First-principles data

Calculations on VTi in P-6m2, hexagonal with DFT-LDA yield a mean density of states in a window of roughly ±0.2 eV centred on EF of 1.845 states/eV per atom and an avg. Fermi velocity vF of 2.363 10⁵ m/s.

With GFN1-xTB (tight binding), we obtain for CSi3 in P3m1, trigonal (+1.8% shear deformation between [0001] and [1-100]) a mean density of states in a window of roughly ±0.2 eV centred on EF of 0.047 states/eV per atom, an E(ε) − E(0) of 0.847 meV atom⁻¹ and a shearing stress of 0.922 GPa.

Calculations on ZnSiN2 in P-6m2, hexagonal with LDA+SOC yield a mean density of states in a window of roughly ±0.2 eV centred on EF of 0.273 states/eV per atom and an avg. Fermi velocity vF of 5.091 10⁵ m/s.

Calculations on Rh3NdC in Pm-3m, cubic ((001) plane strained biaxially by -0.75%) with r2SCAN meta-GGA (remark: doubtful) yield a mean density of states in a window of roughly ±0.2 eV centred on EF of 0.151 states/eV per atom.

With PBEsol+SOC, we obtain for L12 ZnPt3 a mean density of states in a window of roughly ±0.2 eV centred on EF of 0.911 states/eV per atom and an avg. Fermi velocity vF of 3.622 10⁵ m/s.

With DFT (PBE), we obtain for Al2CoFeAs2 in R-3m, rhombohedral ((11-20) plane strained biaxially by +2%) a mean density of states in a window of roughly ±0.2 eV centred on EF of 0.715 states/eV per atom, a spin polarization near the Fermi level of -39.80 %, a largest local spin magnetic moment μ_spin of 0.543 μB, an E(ε) − E(0) of 7.089 meV atom⁻¹ and an average in-plane stress (σxx + σyy)/2 (tensile > 0) of 3.517 GPa.

Calculations on HgSnSeTe in Pmm2, orthorhombic (-3% strain along the [001] axis, no transverse cell relaxation) with SCAN yield a mean density of states in a window of roughly ±0.2 eV centred on EF of 0.212 states/eV per atom and an avg. Fermi velocity vF of 7.338 10⁵ m/s.

With r²SCAN+rVV10, we obtain for Ge4C in C2/m, monoclinic a mean density of states in a window of roughly ±0.2 eV centred on EF of 0.061 states/eV per atom.